Q: What does r2SCAN with spin–orbit coupling give for electrons in CaAg2S2 (P-3m1)?
A: The peak τ-scaled power factor σS²/τ at 300 K is 1.8 ×10¹⁰ W/(m K² s), the peak τ-scaled power factor σS²/τ at 600 K is 5.0 ×10¹⁰ W/(m K² s) and the peak τ-scaled power factor σS²/τ at 900 K is 9.0 ×10¹⁰ W/(m K² s).

Task: estimate the r²SCAN result for trigonal BiO6PtSb (P-31c) (calculated at 600 K).
Answer: frequency at which the normalised accumulated lattice thermal conductivity for 100 nm crystallites reaches 50% 66 cm⁻¹ and frequency at which the normalised accumulated lattice thermal conductivity for 100 nm crystallites reaches 90% 219 cm⁻¹

Q: What does r2SCAN+U give for tetragonal Ca3Mn2O12Si3 (I4_1/a)?
A: The rms atomic displacement of calcium per Cartesian direction at 298 K is 0.078 angstrom, the rms atomic displacement of manganese per Cartesian direction at 298 K is 0.063 angstrom, the rms atomic displacement of silicon per Cartesian direction at 298 K is 0.064 angstrom and the rms atomic displacement of oxygen per Cartesian direction at 298 K is 0.079 angstrom.

Q: What does r2SCAN with spin–orbit coupling give for holes in C14H16N14Zn (C2/m) (remark: The holes are so heavy that they may hop rather than move in bands, which the calculation assumes)?
A: The absolute Seebeck coefficient S(T = 300 K) at doping level N = 1e+18 cm⁻³ is 720 μV/K, the absolute Seebeck coefficient S(T = 300 K) at doping level N = 1e+19 cm⁻³ is 522 μV/K, the absolute Seebeck coefficient S(T = 300 K) at doping level N = 1e+20 cm⁻³ is 322 μV/K and the absolute Seebeck coefficient S(T = 300 K) at doping level N = 1e+21 cm⁻³ is 113 μV/K.

Task: estimate the r²SCAN result for tetragonal barium calcium tungstate (I4/m) (calculated at 300 K).
Answer: median MFP of heat-carrying phonons 1.7 nm, median velocity of the phonons responsible for heat conduction 1.9 km/s and median τph (heat carriers) 1.1 ps

Q: What does r2SCAN+U give for rhombohedral MnNiO6Ti2 (R3) (calculated at 600 K)?
A: The cubic anharmonic force as a percentage of the harmonic force at classical thermal displacements is 21, the percentage share of four-phonon interactions in the scattering of heat-conducting phonons is 10 and the wave-like tunneling share of κL in percent is 18.

Q: What does r²SCAN give for defect chalcopyrite mercury thiogallate (I-4)?
A: The phonon free energy at 50 K is 38 meV per atom, the phonon free energy at 100 K is 33 meV per atom, the phonon free energy at 200 K is 15 meV per atom, the phonon free energy at 298 K is -14 meV per atom, the phonon free energy at 600 K is -142 meV per atom and the phonon free energy at 1000 K is -372 meV per atom.

Q: What does r²SCAN give for triclinic CuO14P4Ru2 (P-1)?
A: The percent a-axis strain at 1% volumetric strain is 0.36, the relative change in lattice constant b (%) for a volume expansion of 1% is 0.05 and the percent c-axis strain at 1% volumetric strain is 0.42.

Task: estimate the r2SCAN+rVV10 result for tetragonal CdHg2MgTe4 (I-42m) (calculated at 300 K).
Answer: single-grain lattice thermal conductivity κl (a axis, 100 nm grain) 0.60 W m⁻¹ K⁻¹, single-grain lattice thermal conductivity κl (b axis, 100 nm grain) 0.60 W m⁻¹ K⁻¹ and grain-interior phonon thermal conductivity parallel to c at 100 nm grain size 0.37 W m⁻¹ K⁻¹

Q: What does r2SCAN+U give for tetragonal Mn2O6Sr3 (I4/mmm) (calculated at 300 K)?
A: The κ_lat is 5.8 W m⁻¹ K⁻¹, the lattice thermal conductivity κ_pure of isotopically pure material is 5.8 W m⁻¹ K⁻¹, the lattice thermal conductivity κL for 100 nm grains is 4.2 W m⁻¹ K⁻¹, the lattice thermal diffusivity is 2.3 mm²/s, the heat capacity at constant volume (Cv) is 2.55 MJ/(m³ K) and the heat-capacity-weighted anharmonic linewidth-to-frequency ratio in percent is 2.2.

Q: What does r2SCAN with spin–orbit coupling give for hole transport in orthorhombic MgO2Sr (Pnma)?
A: The peak τ-scaled power factor σS²/τ at 300 K is 21 ×10¹⁰ W/(m K² s), the peak τ-scaled power factor σS²/τ at 600 K is 35 ×10¹⁰ W/(m K² s) and the peak τ-scaled power factor σS²/τ at 900 K is 40 ×10¹⁰ W/(m K² s).

Q: What does r2SCAN and r2SCAN+U give for trigonal CoLaO6Se (P312)?
A: The ordinary refractive index is 2.247 and the n (E ∥ c) is 2.030.